Simulation summary

transition-state theory on rev-vdW-DF2//r²SCAN+rVV10 predicts that the reaction O-[C3H9Si]* + Hf(NMe2)4 → O-Hf(NMe2)3* + [C3H9Si]NMe2 (Hf(NMe2)4 = tetrakis(dimethylamido)hafnium) at a full inhibitor layer of chlorotrimethylsilane (bound by SiMe3Cl + H* → SiC3H9* + HCl; 2.5 per nm²), less one molecule per cell, on a-HfO2 with a surface OH coverage of 6.7 per nm² (surface cell area 1.19 nm², p = 10 Pa) (remark: not checked against measurements; from a constrained structure, not a true saddle; one patch of a glass that a learned potential made; other bonds change too; with estimated vibrations) has a log10(r_net / s⁻¹) per site at 150 °C, competing reactions neglected of -10.2, a log10(r_net / s⁻¹) per site at 250 °C, competing reactions neglected of -9.7 and a log10(r_net / s⁻¹) per site at 350 °C, competing reactions neglected of -9.4. transition-state theory on ωB97M-V//r²SCAN+rVV10 gives the reaction Mo(cht)(CO)3 → Mo(cht)(CO)2* + CO (Mo(cht)(CO)3 = tricarbonyl(cycloheptatriene)molybdenum) at a full inhibitor layer of (dimethylamino)trimethylsilane (bound by SiMe3(NMe2) + H* → SiC3H9* + C2H7N; 2.7 per nm²), less one molecule per cell, on a-Al2O3 with a surface OH coverage of 7.2 per nm² (surface cell area 1.11 nm², p = 10 Pa) (remark: not checked against measurements; an unconfirmed saddle; one patch of a glass that a learned potential made; the slab has a lower form; with estimated vibrations) a log10(r_net / s⁻¹) per site at 150 °C, competing reactions neglected of -8.5, a log10(r_net / s⁻¹) per site at 250 °C, competing reactions neglected of -7.4 and a log10(r_net / s⁻¹) per site at 350 °C, competing reactions neglected of -6.7. transition-state theory on optB88-vdW//r²SCAN+rVV10 predicts that the reaction Hf(NMe2)4 → C8H23HfN4* + H* (by C-H scission; Hf(NMe2)4 = tetrakis(dimethylamido)hafnium) at a full inhibitor layer of butylphosphonic acid (bound by BuPO3H2 → PC4H10O3* + ½ H2; 5.7 per nm²), less one molecule per cell, on clean (0001) facet of Ru (surface cell area 1.57 nm², p = 10 Pa) (remark: not checked against measurements; from a constrained structure, not a true saddle; the final products' energy is unknown; the reference layer relaxed to a lower form; with estimated vibrations) has a log10(r_net / s⁻¹) per site at 150 °C, competing reactions neglected of -49.6, a log10(r_net / s⁻¹) per site at 250 °C, competing reactions neglected of -41.4 and a log10(r_net / s⁻¹) per site at 350 °C, competing reactions neglected of -35.8. transition-state theory on optB88-vdW//r²SCAN+rVV10 predicts that the reaction MoCl5 → MoCl4* + Cl* at a full inhibitor layer of ethanol (bound by EtOH → C2H5O* + ½ H2; 4.2 per nm²), less one molecule per cell, on clean (111) facet of Pt (surface cell area 1.67 nm², p = 10 Pa) (remark: not checked against measurements; from a constrained structure, not a true saddle; the inhibitors move aside, over an unknown barrier; the product can fall back, so it assumes a further step that takes 1 s; with estimated vibrations) has a log10(r_net / s⁻¹) per site at 250 °C, competing reactions neglected of -1.2, a log10(r_net / s⁻¹) per site at 400 °C, competing reactions neglected of -3.9 and a log10(r_net / s⁻¹) per site at 550 °C, competing reactions neglected of -5.6. transition-state theory on r²SCAN+rVV10 predicts that the reaction aniline → NHPh* + H* (by N-H scission, opening one of the surface's Si-O bonds) on a-SiO2 with a surface OH coverage of 4.1 per nm² (surface cell area 1.45 nm², p = 10 Pa) (remark: this method missed its lab check on sticking probabilities; one patch of a glass that a learned potential made; the product can fall back, so it assumes a further step that takes 1 s; the slab has a lower form; with estimated vibrations) has a log10(r_net / s⁻¹) per site at 150 °C, competing reactions neglected of -10.7, a log10(r_net / s⁻¹) per site at 250 °C, competing reactions neglected of -10.5, a log10(r_net / s⁻¹) per site at 350 °C, competing reactions neglected of -11.1 and a log10(r_net / s⁻¹) per site at 450 °C, competing reactions neglected of -11.6. transition-state theory on optB88-vdW//r²SCAN+rVV10 gives the reaction AlMe3 → AlMe2* + Me* (AlMe3 = trimethylaluminium) at a full inhibitor layer of butanethiol (bound by BuSH → C4H9* + S* + ½ H2; 2.7 per nm²) on clean (110) facet of W (surface cell area 1.48 nm², p = 10 Pa) (remark: not checked against measurements; from a constrained structure, not a true saddle; the inhibitors move aside, over an unknown barrier; the product can fall back, so it assumes a further step that takes 1 s; the top may be a constrained point on the way into the layer; with estimated vibrations) a log10(r_net / s⁻¹) per site at 150 °C, competing reactions neglected of -3.6, a log10(r_net / s⁻¹) per site at 250 °C, competing reactions neglected of -5.8 and a log10(r_net / s⁻¹) per site at 350 °C, competing reactions neglected of -7.2. transition-state theory on optB88-vdW//r²SCAN+rVV10 gives the reaction Ru(C6H6)(chd) → Ru(chd)* + C6H6* (Ru(C6H6)(chd) = (benzene)(1,3-cyclohexadiene)ruthenium) at a full inhibitor layer of bis(dimethylamino)dimethylsilane (bound by SiMe2(NMe2)2 → SiC4H12N* + C2H6N*; 1.1 per nm²), less one molecule per cell, on bare TiN(100) slab (surface cell area 1.78 nm², p = 10 Pa) (remark: not checked against measurements; a by-product's leaving isn't counted; from a constrained structure, not a true saddle; with estimated vibrations) a log10(r_net / s⁻¹) per site at 150 °C, competing reactions neglected of 4.2, a log10(r_net / s⁻¹) per site at 250 °C, competing reactions neglected of 3.8 and a log10(r_net / s⁻¹) per site at 350 °C, competing reactions neglected of 3.0. transition-state theory on rev-vdW-DF2//r²SCAN+rVV10 predicts that the reaction MoCl5 → MoCl4* + Cl* at a full inhibitor layer of bis(dimethylamino)dimethylsilane (bound by SiMe2(NMe2)2 + H* → SiC4H12N* + C2H7N; 2.0 per nm²) on amorphous TiO2 with 4.1 OH per nm² (1.46 nm² cell, gas at 10 Pa) (remark: not checked against measurements; in the adsorbed product the ligand only bridges to the surface; one patch of a glass that a learned potential made; the adsorbed precursor is ionized, so this holds only at about one per cell; the product can fall back, so it assumes a further step that takes 1 s; with estimated vibrations) has a log10(r_net / s⁻¹) per site at 250 °C, competing reactions neglected of -9.5, a log10(r_net / s⁻¹) per site at 400 °C, competing reactions neglected of -10.5 and a log10(r_net / s⁻¹) per site at 550 °C, competing reactions neglected of -11.1. transition-state theory on rev-vdW-DF2//r²SCAN+rVV10 predicts that the reaction Hf(NEtMe)4 → C12H31HfN4* + H* (by C-H scission; Hf(NEtMe)4 = tetrakis(ethylmethylamido)hafnium) at a full inhibitor layer of butanethiol (bound by BuSH → C4H9S* + ½ H2; 6.1 per nm²) on bare Cu(111) (1.48 nm² cell, gas at 10 Pa) (remark: not checked against measurements; a surface atom is drawn up, over an unknown barrier; from a constrained structure, not a true saddle; the final products' energy is unknown; with estimated vibrations) has a log10(r_net / s⁻¹) per site at 150 °C, competing reactions neglected of -37.5, a log10(r_net / s⁻¹) per site at 250 °C, competing reactions neglected of -31.2 and a log10(r_net / s⁻¹) per site at 350 °C, competing reactions neglected of -26.8. transition-state theory on r²SCAN+rVV10 gives the reaction N-H* + Hf(MeCp)2Me(OMe) → N-Hf(MeCp)2Me* + MeOH (Hf(MeCp)2Me(OMe) = methoxo(methyl)bis(methylcyclopentadienyl)hafnium) at a full inhibitor layer of acetylacetone (enol) (bound by Hacac + NH2* → C5H7O2* + NH3; 3.4 per nm²), less one molecule per cell, on a-Si3N4 with 4.3 NH2/nm² and 4.3 NH/nm² (surface cell area 1.16 nm², p = 10 Pa) (remark: not checked against measurements; a higher saddle may lie on the way; a spectator ligand has slipped on or left its metal; its edge-sharing tetrahedra may be unusually reactive; one patch of a glass that a learned potential made; the slab has a lower form; with estimated vibrations) a log10(r_net / s⁻¹) per site at 150 °C, competing reactions neglected of -35.0, a log10(r_net / s⁻¹) per site at 250 °C, competing reactions neglected of -29.3 and a log10(r_net / s⁻¹) per site at 350 °C, competing reactions neglected of -25.4. transition-state theory on r²SCAN+rVV10 gives the reaction [C4H9S]* + HfCl4 → Cl* + [C4H9S]HfCl3 at a full inhibitor layer of butanethiol (bound by BuSH + OH* → C4H9S* + H2O; 5.2 per nm²) on a-InGaZnO4 with a surface OH coverage of 6.9 per nm² (surface cell area 1.16 nm², p = 10 Pa) (remark: not checked against measurements; from a constrained structure, not a true saddle; in the adsorbed product the ligand only bridges to the surface; one patch of a glass that a learned potential made; the separated products may be too high; the slab has a lower form; with estimated vibrations) a log10(r_net / s⁻¹) per site at 150 °C, competing reactions neglected of 0.8, a log10(r_net / s⁻¹) per site at 250 °C, competing reactions neglected of 0.2 and a log10(r_net / s⁻¹) per site at 350 °C, competing reactions neglected of -0.1. transition-state theory on optB88-vdW//r²SCAN+rVV10 gives the reaction Ru(tmm)(CO)3 → Ru(tmm)(CO)2* + CO (Ru(tmm)(CO)3 = tricarbonyl(trimethylenemethane)ruthenium) at a full inhibitor layer of ethanol (bound by EtOH + OH* → C2H5O* + H2O; 4.7 per nm²) on a-Ta2O5 with a surface OH coverage of 4.7 per nm² (surface cell area 1.27 nm², p = 10 Pa) (remark: not checked against measurements; a surface atom is drawn up, over an unknown barrier; from a constrained structure, not a true saddle; one patch of a glass that a learned potential made; the final products' energy is unknown; the slab has a lower form; with estimated vibrations) a log10(r_net / s⁻¹) per site at 150 °C, competing reactions neglected of -35.5, a log10(r_net / s⁻¹) per site at 250 °C, competing reactions neglected of -28.9 and a log10(r_net / s⁻¹) per site at 350 °C, competing reactions neglected of -24.4. transition-state theory on r²SCAN+rVV10 predicts that the reaction [C2H3O2]* + MoCl5 → Cl* + [C2H3O2]MoCl4* at a full inhibitor layer of acetic acid (bound by AcOH + OH* → C2H3O2* + H2O; 4.5 per nm²) on hydroxylated m-ZrO2(-111), bridging OH coverage 4.5 nm⁻² (surface cell area 1.33 nm², p = 10 Pa) (remark: not checked against measurements; an unconfirmed saddle; in the adsorbed product the ligand only bridges to the surface; other bonds change too; the product can fall back, so it assumes a further step that takes 1 s; with estimated vibrations) has a log10(r_net / s⁻¹) per site at 250 °C, competing reactions neglected of -5.3, a log10(r_net / s⁻¹) per site at 400 °C, competing reactions neglected of -7.3 and a log10(r_net / s⁻¹) per site at 550 °C, competing reactions neglected of -8.5. transition-state theory on optB88-vdW//r²SCAN+rVV10 gives the reaction PhNMe2 → C8H10N* + H* (by C-H scission; PhNMe2 = N,N-dimethylaniline) on clean (110) facet of Mo (surface cell area 1.12 nm², p = 10 Pa) (remark: r2SCAN+rVV10 missed its lab check on sticking probabilities) a log10(r_net / s⁻¹) per site at 150 °C, competing reactions neglected of 3.4, a log10(r_net / s⁻¹) per site at 250 °C, competing reactions neglected of 4.3, a log10(r_net / s⁻¹) per site at 350 °C, competing reactions neglected of 4.3 and a log10(r_net / s⁻¹) per site at 450 °C, competing reactions neglected of 4.3. transition-state theory on rev-vdW-DF2//r²SCAN+rVV10 gives the reaction N-H* + Hf(NEtMe)4 → N-Hf(NEtMe)3* + HNEtMe (Hf(NEtMe)4 = tetrakis(ethylmethylamido)hafnium) on AlN(0001), with NH2 on three in four of the top Al atoms and NH3 on the rest (1.00 nm² cell, gas at 10 Pa) (remark: this method missed its lab check on sticking probabilities; crowded by its periodic images; the polar slab has an unscreened field) a log10(r_net / s⁻¹) per site at 150 °C, competing reactions neglected of -7.4, a log10(r_net / s⁻¹) per site at 250 °C, competing reactions neglected of -6.9, a log10(r_net / s⁻¹) per site at 350 °C, competing reactions neglected of -6.6 and a log10(r_net / s⁻¹) per site at 450 °C, competing reactions neglected of -6.3. transition-state theory on HSE06-D3(BJ)//r²SCAN+rVV10 gives the reaction Hf(NEtMe)4 → Hf(NEtMe)3* + NEtMe* (with further changes of bonds; Hf(NEtMe)4 = tetrakis(ethylmethylamido)hafnium) on OH-covered Cu2O(100) (5.6 bridging OH per nm²), a model for native Cu oxide (surface cell area 1.43 nm², p = 10 Pa) (remark: r2SCAN+rVV10 missed its lab check on sticking probabilities; a higher saddle may lie on the way; an unconfirmed saddle; from a constrained structure, not a true saddle; other bonds change too; the product can fall back, so it assumes a further step that takes 1 s; with estimated vibrations) a log10(r_net / s⁻¹) per site at 150 °C, competing reactions neglected of 4.1, a log10(r_net / s⁻¹) per site at 250 °C, competing reactions neglected of 3.7, a log10(r_net / s⁻¹) per site at 350 °C, competing reactions neglected of 2.1 and a log10(r_net / s⁻¹) per site at 450 °C, competing reactions neglected of -0.4. transition-state theory on optB88-vdW//r²SCAN+rVV10 predicts that the reaction MoF6 → MoF5* + F* on clean (0001) facet of Co (surface cell area 0.84 nm², p = 10 Pa) (remark: r2SCAN+rVV10 missed its lab check on sticking probabilities; other bonds change too; the product can fall back, so it assumes a further step that takes 1 s) has a log10(r_net / s⁻¹) per site at 150 °C, competing reactions neglected of 0.7, a log10(r_net / s⁻¹) per site at 250 °C, competing reactions neglected of 0.3, a log10(r_net / s⁻¹) per site at 350 °C, competing reactions neglected of -0.6 and a log10(r_net / s⁻¹) per site at 450 °C, competing reactions neglected of -2.2. transition-state theory on HSE06-D3(BJ)//r²SCAN+rVV10 predicts that the reaction OH* + BuPO3H2 → O2P(OH)Bu* + H2O (BuPO3H2 = butylphosphonic acid) on a-MoO3 with 4.1 OH/nm² (Mo native oxide model) (surface cell area 1.46 nm², p = 10 Pa) (remark: r2SCAN+rVV10 missed its lab check on sticking probabilities; a higher saddle may lie on the way; no saddle was found; one patch of a glass that a learned potential made; the path is probably at a poor site) has a log10(r_net / s⁻¹) per site at 150 °C, competing reactions neglected of 1.1, a log10(r_net / s⁻¹) per site at 250 °C, competing reactions neglected of 3.6, a log10(r_net / s⁻¹) per site at 350 °C, competing reactions neglected of 3.2 and a log10(r_net / s⁻¹) per site at 450 °C, competing reactions neglected of 2.8.